{"compound": "tetragonal rutile SnO2", "system": "Va_O defect, charge +1, spin 1/2, about C2v symmetry, nucleus: Sn with 5 O at 1.98 to 2.04 Å, 3.98 Å from the atom with the most spin", "method": "HSE06", "remark": "the isotropic part lacks core polarization", "a_iso(¹¹⁹Sn) [MHz]": -998, "anisotropic ¹¹⁹Sn hyperfine coupling constant b (A∥ = a + 2b) [MHz]": -31.1}